* Al₈Te₃Se₃S₂ in Pm: DFT-LDA m_e* 0.56 m₀
* Hg2InGa3Se8 in C2: mBJ m_e* 0.19 m₀
* YSc₂AlN₄ in I-4m2: DFT-LDA (remark: doubtful: the gap is so narrow that the bands may be inverted) m_e* 0.17 m₀
* BiSbS2I2 in Pmn21: r2SCAN+D3(BJ) m_e* 0.38 m₀
* SnSi₃Ge₂N₈ in Pm: DFT (PBEsol) m_e* 0.37 m₀
* ReVS₃Te in Pmn2₁, 2D sheet, 1-layer: DFT-LDA m_e* 0.54 m₀
* InGaSe2 in P63mc: DFT-LDA m_e* 0.07 m₀
* Bi₂Sb₂S₃Se₃ in Cm: DFT (r2SCAN) m_e* 0.21 m₀
* WMoS2Se2 in Pm: r2SCAN+D3(BJ) (remark: doubtful) m_e* 0.75 m₀
* Al3P2As in Cm: DFT (PBEsol) (remark: doubtful) m_e* 0.32 m₀
* GaAlSbAs in I2₁2₁2₁: PBEsol+D3(BJ) m_e* 0.04 m₀
* BaSr2Ti3O9 in P-3m1: DFT (PBEsol) m_e* 0.53 m₀
* β-ZrNCl: r2SCAN+D3(BJ) m_e* 0.81 m₀
* Mg2CdIn2SiO8 in Cm: rSCAN m_e* 0.29 m₀
* ScSbSe₂Te in R3m: DFT (r2SCAN) (remark: doubtful) m_e* 0.54 m₀
* AsI₃ in R-3: DFT-LDA m_e* 0.43 m₀
* Cd₂ZnCl₆ in C2/m, 2D sheet, 1-layer: PBEsol+D3(BJ) m_e* 0.45 m₀
* Li₆Cl₄IBr in Cmmm: DFT (PBEsol) m_e* 0.42 m₀
* Zn2Cd3SSe2Te2 in Cm: GLLB-SC m_e* 0.10 m₀
* ScIn2AlN4 in Cm: DFT (r2SCAN) m_e* 0.22 m₀
* RbKH₂ in R-3m: DFT (r2SCAN) (remark: doubtful) m_e* 0.50 m₀
* SnBiSbTe₄ in C2/m: rVV10 (remark: doubtful: the gap is so narrow that the bands may be inverted) m_e* 0.10 m₀
* Ba2ZnBiSb in Ima2: DFT (PBE) (remark: doubtful: the gap is so narrow that the bands may be inverted) m_e* 0.61 m₀
* ZrSiC₂ in P6₃mc: DFT (PBE) m_e* 0.52 m₀